{"formula": "TaNb2Au6Ga3", "sg": "Cmmm, #65", "xc": "LDA", "remark": "doubtful: it includes the strain energy of another functional's geometry", "ΔH_mix relative to NbAu2Ga (P4/mmm) and TaAu2Ga (P4/mmm) [meV atom⁻¹]": -0.643}